Computed values

Formula	Symmetry	Functional	G [GPa]	Elastic modulus (E) [GPa]	expt.
Ti5O9	C2/m, No. 12	PBEsol	81	211	-
Cs2TiMo3O12	C2, No. 5	r2SCAN	8	20	-
CuHg	Pm-3m	r²SCAN+rVV10	24	68	-
YAgTe2	P3m1	r²SCAN+rVV10	13	35	-
Na2Sr2N	P-3m1, No. 164	r2SCAN	7	18	-
Ta9Ir8AuGa2Si7	I-4m2	r2SCAN	89	235	-
CsSi3As3	Pmn21, No. 31	r²SCAN+rVV10	19	47	-
Mg15NiO16	R-3m, No. 166	r²SCAN+U	133	317	-
trilayer nickelate La4Ni3O8	-	r²SCAN+U	60	159	-
Ni2GaAl2	P-3m1, No. 164	r2SCAN	93	230	-
Ir3Ge	I4/mcm, No. 140	r2SCAN	119	315	-
Sc3GaC	Pm-3m	r2SCAN	94	218	-
LiBTe2	I-42d	r²SCAN+rVV10	21	55	-
MgNbB4	P6/mmm, No. 191	PBEsol	174	407	-
Ba4Nb2O9	P321	r2SCAN	34	90	-
CrN2	P63/mmc, No. 194	r2SCAN	250	604	-
ThS2	P63/mmc, No. 194	r²SCAN+D4	14	36	-
ordered Sc3Os3Ge1.5Si0.5B	P-6, No. 174	r2SCAN	122	301	-
Bi2Hg3TaF12	P-1, No. 2	r²SCAN+rVV10	10	26	-
CsTi3Te3	P63/m, No. 176	r²SCAN+rVV10	14	34	-
Mg2OSe	Pmmn, No. 59	r2SCAN	55	138	-
Ti3Be2C4	R-3m, No. 166	r2SCAN	212	496	-
B2O3	Pbcn, No. 60	r2SCAN	171	380	B2O3 (amorphous): Young's modulus 17 GPa; B2O3 (amorphous, glass): shear modulus 6.55 GPa (298 K)
LiCaMgFeO4	P21/m, No. 11	r²SCAN+U+rVV10	40	107	-
full-Heusler Co2TiSn	-	r2SCAN	92	234	-
Sc18O4N13H	P4/mmm, No. 123	r2SCAN	147	354	-
Tl2MgNiAl10F36	P3m1, No. 156	r2SCAN	50	123	-
BeZnSnGeP4	I-4, No. 82	r2SCAN	55	135	-
TlCu3In6SiTe13	P1, No. 1	r²SCAN+rVV10	14	37	-
Li4Al8Nb3VN16	P21	r2SCAN	77	196	-
Mg4Zr12C3N13	R-3m, No. 166	r2SCAN	178	427	-
Ti2NbC3	P-3m1, No. 164	r2SCAN	207	498	-